| Formula | Symmetry | Functional | Calculated electronic band gap [eV] |
|---|---|---|---|
| CuIn2AsSe2 | I-4m2 | r2SCAN meta-GGA | 0.00 |
| Cr$_3$O$_4$ | I4$_1$/amd | r2SCANh | 2.12 |